Computed values

compound; space group; system; functional; remark; result; experiment
Ca-Rh-Cu compound Ca3RhCu; Pmmn; -; GAM; doubtful: it relaxed to a cell whose proportions differ from the given one's by over 8%; heat of formation 0.0 eV atom⁻¹; -
Cs4CrTe4 (cesium chromium telluride); I-42m; (110) slab, 5.3 Å slab; DFT-PBEsol; -; maximum site-projected spin moment 2.269 μB; -
Ca-Pd-Bi compound Ca2Pd2Bi; C2/c; (010) slab, 11.3 Å slab; MACE-MPA-0 (machine-learned potential); -; E_surf 0.6 J m⁻²; -
ZrTa3Al2C2 (zirconium tantalum aluminum carbide); P3m1; (11-20) slab, 4.7 Å slab; DFT-PBEsol; -; electronic density of states near the Fermi level (within about 0.2 eV) 0.671 states/eV per atom; -
Ti-Pd compound Ti2Pd3; Cmcm; (100) slab, 14.1 Å slab; hybrid DFT (HSE06); doubtful: it includes the strain energy of another functional's geometry; E_surf 1.9 J m⁻²; -
Ca4Ag16BiSb3; P-43m; -; PET-MAD-S 1.6 (machine-learned potential); -; heat of formation -0.2 eV atom⁻¹; -
CaNiN (calcium nickel nitride); P4_2/mmc; Cu replacing Ni, 1 out of 8; DFT (r2SCAN); doubtful; net magnetic moment of the simulation cell (spin only) 3.325 μB; -
Zn8Ge8SiAs15; C2; -; hybrid DFT (HSE06); -; "calculated largest energy gap near the Fermi level 0.906 eV; calculated HOMO-LUMO gap 0.000 eV"; -
V-Ir-Au compound V6IrAu; Pm-3; neutral Ir on the Au site, 32-atom host supercell; optB88-vdW; -; electronic density of states near the Fermi level (within about 0.4 eV) 1.062 states/eV per atom; -
In2O3 (indium oxide); C2/m; (001) slab, 6.6 Å slab; DFT (LDA); -; EA 6.2 eV; In2O3 (Ia-3): electron affinity = 4.5 eV
GaAs; P42/mnm; (100) surface, 13.8 Å film; DFT (r2SCAN); -; calculated bandgap energy 1.3 eV; bulk GaAs (F-43m): band gap = 1.4 eV (300 K)
Ca-Rh-Pt-Sn compound Ca2RhPt3Sn4; P-4m2; neutral Rh on the Pt site (4-fold site), 30 atoms per supercell, pure elements as reference; rev-vdW-DF2; doubtful: it includes the strain energy of another functional's geometry; formation energy 0.1 eV; -
Fr2BiF6; P-3m1; -; DFT-PBEsol; -; average volume per atom 21 Å^3/atom; -
Hf-Zn compound Hf3Zn2; P4/mmm; (110) slab, 9.1 Å slab; DFT-PBEsol; -; workfunction 4.3 eV; -
VNb4O12; P1; -; hybrid DFT (HSE06); -; "calculated largest energy gap near the Fermi level 3.083 eV; calculated HOMO-LUMO gap 3.083 eV; maximum site-projected spin moment 0.815 μB"; -
Co-Pt-Ni compound CoPt6Ni5; P4/mmm; neutral Co monovacancy, 48-atom host supercell; SOGGA; doubtful; net magnetic moment of the simulation cell (spin only) 28.71 μB; -